harmonic transition-state theory on rev-vdW-DF2 gives the elementary step MoOF4* → MoOF3* + F* on Al-covered Mo(110) with 14.3 preadsorbed Al atoms per nm² (in-plane cell area 1.12 nm²) (remark: this method missed its lab check on clean surfaces' barriers; may be too fast, as any rise to the separated fragments isn't counted) a log10 of the reaction probability per incident gas molecule at 300 °C of 0.0. harmonic transition-state theory on rev-vdW-DF2 gives CH3CH2OH* decomposition to CH2CH2OH* + H* over Ir(111) in the presence of coadsorbed ethylcyclopentadienyl (EtCp) at 1.9 nm⁻² (in-plane cell area 1.61 nm²) (remark: this method missed its lab check on clean surfaces' barriers; any barrier to entering the layer is left out) a log10 γ (reaction probability per gas-phase collision with the surface, no blocking by the layer, 300 °C) of -5.7. harmonic transition-state theory on rev-vdW-DF2 predicts that the reaction Rh(EtCp)(chd)* → Rh(EtCp)* + chd* on Rh(211) precovered with 7.9 NH per nm² (1.78 nm² cell, chd: 1,3-cyclohexadiene) (remark: this method missed its lab check on clean surfaces' barriers; any barrier to entering the layer is left out; may be too fast, as any rise to the separated fragments isn't counted) has a log10 γ (reaction probability per gas-phase collision with the surface, no blocking by the layer, 300 °C) of -5.8. harmonic transition-state theory on rev-vdW-DF2 predicts that the reaction SiHCl3* → SiHCl2* + Cl* on Si-terminated TaSi2(10-12) precovered with 7.9 Cl per nm² (1.53 nm² cell) (remark: this method missed its lab check on clean surfaces' barriers; the layer has a lower arrangement that the search missed; the surface itself rearranges; counts from the reactant's rearranged layer; the top may be too high, as its layer is in a higher form than the reactant's; may include a further rebuilding of the surface; may be too fast, as any rise to the separated fragments isn't counted) has a log10 γ (reaction probability per gas-phase collision with the surface, no blocking by the layer, 300 °C) of -17.7. harmonic transition-state theory on rev-vdW-DF2 predicts that the reaction Ru(tmm)(CO)3* → Ru(CH2C(CH)CH2)(CO)3* + H* on Ru(10-15) precovered with 2.4 tmm per nm² (1.69 nm² cell, tmm: trimethylenemethane) (remark: this method missed its lab check on clean surfaces' barriers; the barrier may be far too high, as the path may not begin at the reactant's lowest pose; may be too fast, as any rise to the separated fragments isn't counted) has a log10 γ (reaction probability per gas-phase collision with the surface, no blocking by the layer, 300 °C) of 0.0. harmonic transition-state theory on optB88-vdW//rev-vdW-DF2 predicts that the reaction NiCp(NO)* → Ni(NO)* + (Cp)* on Ni-terminated δ-Ni2Si(100) (axes b < a < c) precovered with 7.6 H per nm² (in-plane cell area 1.05 nm²) (remark: the same calculation in rev-vdW-DF2 missed its lab check on clean surfaces' barriers; the barrier may be too high, as the path starts above the reactants' lowest state; the layer rearranges into a higher form than its reference, and a lower one may exist; may be too fast, as any rise to the separated fragments isn't counted) has a log10 γ (reaction probability per gas-phase collision with the surface, no blocking by the layer, 300 °C) of 0.0. harmonic transition-state theory on rev-vdW-DF2 gives the reaction CoCp(CO)2* → Co(cyclo[CCHCHCHCH])(CO)2* + H* on Co/Si-terminated CoSi(100) precovered with 2.6 N(CH3)2 per nm² (in-plane cell area 1.56 nm²) (remark: this method missed its lab check on clean surfaces' barriers; may be too fast, as any rise to the separated fragments isn't counted) a log10 γ (reaction probability per gas-phase collision with the surface, no blocking by the layer, 300 °C) of 0.0. harmonic transition-state theory on RPBE//rev-vdW-DF2 gives the reaction Ni(CH2CHCH2)(Cp)* → Ni(cyclo[CCHCHCHCH])(CH2CHCH2)* + H* on Si-terminated NiSi2(111) precovered with 2.6 N(CH3)2 per nm² (in-plane cell area 1.15 nm²) (remark: may be too fast, as any rise to the separated fragments isn't counted) a log10 γ (reaction probability per gas-phase collision with the surface, no blocking by the layer, 300 °C) of -23.9. harmonic transition-state theory on rev-vdW-DF2 predicts that the reaction AlH(CH3)2* → AlH(CH3)* + CH3* on Al/Ir-terminated IrAl(110) precovered with 2.9 PF3 per nm² (in-plane cell area 1.02 nm²) (remark: this method missed its lab check on clean surfaces' barriers; the layer rearranges into a higher form than its reference, and a lower one may exist) has a log10 γ (reaction probability per gas-phase collision with the surface, no blocking by the layer, 300 °C) of 0.0. harmonic transition-state theory on RPBE//rev-vdW-DF2 predicts that the reaction Cu(hfac)(cod)* → Cu(CF3C(O)CC(CF3)O)(cod)* + H* on Al-terminated θ-CuAl2(001) precovered with 21.9 Cu per nm² (1.83 nm² cell, cod: 1,5-cyclooctadiene, hfac: hexafluoroacetylacetonate) (remark: the barrier may be far too high, as the path may not begin at the reactant's lowest pose; counts from the reactant's rearranged layer; the top may be too high, as its layer is in a higher form than the reactant's; the layer is metastable; may be too fast, as any rise to the separated fragments isn't counted) has a log10 of the reaction probability per incident gas molecule at 300 °C of -17.6. harmonic transition-state theory on RPBE//rev-vdW-DF2 predicts that the reaction Al(CH3)2Cl* → Al(CH3)Cl* + CH3* on Al/Rh-terminated RhAl(110) precovered with 11.9 F per nm² (in-plane cell area 1.01 nm²) (remark: the layer has a lower arrangement that the search missed; the saddle has no imaginary mode on a rigid slab; the surface itself rearranges; the layer rearranges into a higher form than its reference, and a lower one may exist; may include a further rebuilding of the surface; any barrier to entering the layer is left out; may be too fast, as any rise to the separated fragments isn't counted) has a log10 γ (reaction probability per gas-phase collision with the surface, no blocking by the layer, 300 °C) of -7.2. harmonic transition-state theory on optB88-vdW//rev-vdW-DF2 gives SiH2Cl2(ads) → SiHCl2(ads) + H(ads) on Mo3Si(110) (Si termination, O precoverage 17.0 nm⁻²) (in-plane cell area 1.35 nm²) (remark: the same calculation in rev-vdW-DF2 missed its lab check on clean surfaces' barriers; the layer has a lower arrangement that the search missed; the barrier may be too high, as the path starts above the reactants' lowest state; the surface itself rearranges; counts from the reactant's rearranged layer; the top may be too high, as its layer is in a higher form than the reactant's; the search may have missed a lower arrangement of the layer; may include a further rebuilding of the surface) a log10 γ (reaction probability per gas-phase collision with the surface, no blocking by the layer, 300 °C) of -56.6. harmonic transition-state theory on optB88-vdW//rev-vdW-DF2 predicts that MoOCl4* dissociation into MoCl4* and O* on the Si-terminated (112) surface of tetragonal MoSi2 with 6.5 preadsorbed Cl atoms per nm² (in-plane cell area 1.24 nm²) (remark: the same calculation in rev-vdW-DF2 missed its lab check on clean surfaces' barriers; the surface itself rearranges; the layer rearranges into a higher form than its reference, and a lower one may exist; may include a further rebuilding of the surface; the barrier may be far too high, as the top wasn't joined to the reactant; any barrier to entering the layer is left out; no saddle, as the path falls straight to the products; may be too fast, as any rise to the separated fragments isn't counted) has a log10 γ (reaction probability per gas-phase collision with the surface, no blocking by the layer, 300 °C) of -0.5. harmonic transition-state theory on r2SCAN+rVV10//rev-vdW-DF2 predicts that the reaction Al(CH3)Cl2* → Al(CH3)Cl* + Cl* on Al/Co-terminated CoAl(110) precovered with 13.2 Al per nm² (0.91 nm² cell) (remark: the same calculation in rev-vdW-DF2 missed its lab check on clean surfaces' barriers; the saddle has no imaginary mode on a rigid slab; the slab's lower magnetic state isn't used; may be too fast, as any rise to the separated fragments isn't counted; a reactant or product has no intact minimum; further bonds break past the saddle) has a log10 of the reaction probability per incident gas molecule at 300 °C of 0.0. harmonic transition-state theory on RPBE//rev-vdW-DF2 gives the reaction Sc(acac)3* → Sc(CH3C(O)CHC(CH2)O)(acac)2* + H* on Al/Sc-terminated Al3Sc(111) precovered with 2.5 CH3CH(CH2)CH3 per nm² (2.03 nm² cell, acac: acetylacetonate) (remark: may be too fast, as any rise to the separated fragments isn't counted) a log10 γ (reaction probability per gas-phase collision with the surface, no blocking by the layer, 300 °C) of -43.2. harmonic transition-state theory on rev-vdW-DF2 gives the reaction AlH3(N(CH3)3)* → AlH2(N(CH3)3)* + H* on Al-terminated Al3Ta(110) precovered with 5.7 I per nm² (in-plane cell area 1.4 nm²) (remark: this method missed its lab check on clean surfaces' barriers; the layer rearranges into a higher form than its reference, and a lower one may exist; any barrier to entering the layer is left out; may be too fast, as any rise to the separated fragments isn't counted) a log10 γ (reaction probability per gas-phase collision with the surface, no blocking by the layer, 300 °C) of 0.0.